quartz (SiO₂) (space group P3₂21), Hf–C defect pair (Hf_Si–C_O), charge +1, C1 symmetry, local vibrational mode: the only one, mainly a stretch of O-C / DFT-r2SCAN (remark: its lab check passed, but had no case like this) / harmonic wavenumber: 1312 cm-1 / harmonic wavenumber (¹³C in place of ¹²C at the defect's C): 1283 cm-1 / harmonic wavenumber (¹⁸O in place of ¹⁶O at an O 1.37 Å from the defect's C): 1290 cm-1
Ru(0001) with one fcc-bound H atom per top-layer Ru atom, F atom (in C2H2F3O2; bonded to C; one of 3 alike) of reacted CF3COOH (turned into C2H2F3O2 (with H from the slab, on Ru)), adsorption density 0.99 nm⁻² / PBEsol ΔSCF on r2SCAN+rVV10 geometries (remark: its lab check passed, but had no case like this; other products may be lower) / core-level F 1s binding energy (from the Fermi level, calibrated to one measured line): 687.70 eV
amorphous InGaZnO4, O atom (of a hydroxyl; neighbours In at 2.09 Å (which has 5 O), Zn at 2.09 Å (4 O), In at 2.27 Å (6 O); H at 1.001 Å; 1.0 Å from the defect) at interstitial H (charge +1; as a hydroxyl; nearest metals In at 2.4 Å, In at 2.7 Å, Zn at 2.8 Å, Ga at 2.8 Å and In at 2.9 Å) / r2SCAN with a full core hole (remark: such values missed their lab check; a learned potential made the glass) / shift of the onset of the O K-edge absorption (relative to the same atom without the defect): 2.03 eV / shift of the centroid of the O K-edge absorption (relative to the same atom without the defect): 0.93 eV
GaEt3 adsorbed on chlorinated monoclinic HfO2(-111), with 2.3 terminal Cl and 6.9 bridging Cl per nm², non-dissociative adsorption, θ = 0.76 nm⁻² / r2SCAN+rVV10 / net Bader charge on the adsorbate: -0.01 e / vacuum level shift on adsorption: 0.13 eV
Mo growth on Mo(110) by thermal ALD, half-cycle A: MoO₂I₂, half-cycle B: Zn(C₂H₅)₂, doses: 10 Pa for 2 s then 100 Pa for 10 s, with 5 s purges / a mean-field microkinetic model on rev-vdW-DF2 (worse than guessing on published processes) (remark: this model missed its lab check; saturation is unsure, as dense layers rebuild the surface; no growth of Mo, with solid C favoured; that may be false, as this functional puts deposition too far uphill; not yet steady) / net Mo growth per cycle (400 °C): 0.00 atoms/nm²
FeF(CO)₄ → FeF(CO)₃ + CO (gas phase) / ωB97M-V//ωB97X-D3(BJ) (remark: not checked against measurements; a ground state's spin is unsure) / bond dissociation energy at 0 K: 0.56 eV
the gas-phase dissociation SO2Cl2 → SOCl2 + O / r2SCAN-D4//ωB97X-D3(BJ) (remark: not checked against measurements) / bond dissociation energy at 0 K: 4.09 eV
diamond cubic Si (space group Fd3̄m), Sn–N defect pair (Sn_Si–N_Si), charge 0, spin 1/2, about C3v symmetry, nucleus: Si with 3 Si at 2.33 to 2.34 Å and 1 Sn at 2.54 Å, 2.54 Å from the atom with the most spin, mean of 3 alike / PBEsol on HSE06 geometries / net spin on the atom (in its Voronoi cell): 0.037 electrons
amorphous In-Ga-Zn oxide (In:Ga:Zn = 2:1:1), In atom (bonded to 5 O; 3.22 Å from the defect) at interstitial H (charge -1; as H on metal; nearest metals Zn at 1.6 Å, In at 2.1 Å, Ga at 2.7 Å, Zn at 2.8 Å and In at 3.2 Å) / DFT-r2SCAN (remark: not checked against measurements; a learned potential made the glass; usually not the lowest form at this charge; without the cell's charged background, about 0.2 eV higher per unit of positive charge; with the core hole its sign may differ) / initial-state In 1s binding-energy shift (relative to its element's mean in the defect-free film): -0.21 eV / initial-state In 1s binding-energy shift (relative to the same atom without the defect): 0.05 eV
β-Si₃N₄, C–B defect pair (C_Si–B_Si), charge +1, Cs symmetry, local vibrational mode: the highest of 4 found about its light atoms, mainly a stretch of N-C / HSE06 at r2SCAN's lattice (remark: further local modes may be missing) / harmonic wavenumber: 1312 cm-1